{"compound": "gaseous 4-ClC6H4NH2⁺", "system": "doublet, cation of: 4-chloroaniline", "method": "ωB97X-D3(BJ)", "ZPE [eV]": 2.982}
{"compound": "gaseous CF3SO3H⁻", "system": "doublet, in loosely held pieces, anion of: trifluoromethanesulfonic acid", "method": "ωB97X-D3(BJ)", "ZPE [eV]": 0.976}
{"compound": "gaseous Pt(MeCp)Me2", "system": "name: dimethyl(methylcyclopentadienyl)platinum", "method": "ωB97X-D3(BJ)", "ZPE [eV]": 5.036}
{"compound": "gaseous GaH(NMe3)", "system": "name: hydrido(trimethylamine)gallium", "method": "ωB97X-D3(BJ)", "ZPE [eV]": 3.480}
{"compound": "gaseous ZnH(OH)⁻", "system": "doublet, anion of: hydrido(hydroxo)zinc", "method": "ωB97X-D3(BJ)", "remark": "the ion is at best metastable", "ZPE [eV]": 0.459}
{"compound": "gaseous SnOCl2", "system": "name: dichlorooxotin", "method": "ωB97X-D3(BJ)", "ZPE [eV]": 0.129}
{"compound": "gaseous RuF5⁺", "system": "triplet, cation of: ruthenium pentafluoride", "method": "ωB97X-D3(BJ)", "ZPE [eV]": 0.352, "harmonic frequency of the softest vibrational mode [cm⁻¹]": 161, "highest ν_harm [cm⁻¹]": 848}
{"compound": "gaseous Zr(NH2)(NMe2)⁺", "system": "doublet, cation of: amido(dimethylamido)zirconium", "method": "ωB97X-D3(BJ)", "ZPE [eV]": 2.894}